| crystal | symmetry | expt. | method | remark | result |
|---|---|---|---|---|---|
| KSe₆Th₂ | Immm, No. 71 | - | r2SCAN+rVV10 | - | average volume per atom 28.4 Å³/atom |
| MgRhTlZr | F4̄3m, No. 216 | - | r2SCAN+rVV10 | - | density 9.72 g/cc; formation energy with respect to competing phases 145 meV/atom; cohesion energy 4.33 eV atom⁻¹ |
| PbS | Pnma | - | r2SCAN+rVV10 | - | lowest optical phonon frequency at Γ 14 cm⁻¹; highest Γ-point phonon frequency including LO–TO splitting 262 cm⁻¹ |
| Ca₂GeIn₂Sr | Cmcm, No. 63 | - | r2SCAN | - | magnetic moment per atom 0.00 μB per atom |
| gallium oxybromide | Pca2₁, No. 29 | - | r2SCAN+rVV10 | - | magnetic moment per atom 0.00 μB per atom |
| CaLuNi | Cmcm | - | r2SCAN | - | calculated Eg 0.00 eV |
| MoSe₄Ta | P6̄m2, No. 187 | - | r2SCAN | - | vF (rms) 2.58 10⁵ m/s; r2SCAN plasma frequency spread Δωp (max − min) 1.80 eV |
| CaH₃Rh | Pm3̄m, No. 221 | - | linear response in PBEsol | - | electron-phonon coupling strength 0.15 |
| Cu₂MoSe₄ | I4̄2m, No. 121 | - | r2SCAN+rVV10 | - | ΔHf -0.39 eV atom⁻¹ |
| O₁₂SbSn₄Tl | P2₁2₁2, No. 18 | - | r2SCAN | - | electronic dielectric permittivity εel (r2SCAN meta-GGA) 4.57 |
| Ca4Tl3H2 | I4/mmm | - | r2SCAN+rVV10 | - | average volume per atom 23.0 Å³/atom |
| potassium tetrafluoroborate | F4̄3m, No. 216 | KBF4 (Pnma): size of the birefringence 0.001; KBF4 (avogadrite, Pnma): refractive index 1.3 (at 589 nm) | r2SCAN, of the electrons alone, at long wavelengths | - | linear birefringence 0.000; RI 1.292 |
| CaHPd | P2₁3, No. 198 | - | PBEsol | - | ΔHf -0.46 eV atom⁻¹ |
| Al₂BaI₆Te | P1, No. 1 | - | r2SCAN+rVV10 | - | average volume per atom 41.8 Å³/atom |
| Cs2PtI6 | Fm-3m | - | r2SCAN+rVV10 with independent particles and r2SCAN+rVV10's gap, at long wavelengths | - | Δn(ω→0) in the IPA 0.000; zero-frequency IPA refractive index n(0) 2.56 |
| CsLiTe | P4/nmm, No. 129 | - | HSE06 | - | average volume per atom 35.4 Å³/atom |
| Ba₄O₅ | P4mm, No. 99 | - | PBEsol | - | magnetic moment per atom 0.00 μB per atom |
| BaGaHSn | P3m1, No. 156 | - | r2SCAN with spin-orbit coupling | - | r2SCAN+SOC band gap 0.49 eV |
| Li₅O₅Pa | C2/m, No. 12 | - | r2SCAN | - | average volume per atom 11.5 Å³/atom |
| Pt₂SbSn | P6̄m2, No. 187 | - | r2SCAN | - | phonon-limited electrical resistivity at room temperature in the lowest-resistivity direction 12.34 μΩ cm |
| K4TiWP4 | I222 | - | r2SCAN+rVV10 | the magnetic order is undecided | magnetic moment per atom 0.00 μB per atom |
| CrFeLi₂O₄ | R3̄m, No. 166 | - | r2SCAN+U | - | largest atomic magnetic moment 3.99 Bohr magnetons; magnetisation μ0M 0.00 T; energy by which FM order is favored over the best competing order -3 meV per magnetic atom |
| BaIn2Br4 | Pmmn | - | r2SCAN+rVV10 | - | conduction-band density of states effective mass 0.73 mₑ; electron effective mass in the lightest direction 0.33 mₑ; m*e along the heaviest axis 2.68 mₑ; vertical energy gap from the conduction band edge to the next band up 0.29 eV; hole DOS mass 0.39 mₑ; hole effective mass in the lightest direction 0.15 mₑ |
| Br₄Cs₂H₂Sn | C2/m, No. 12 | - | r2SCAN | - | average volume per atom 34.4 Å³/atom |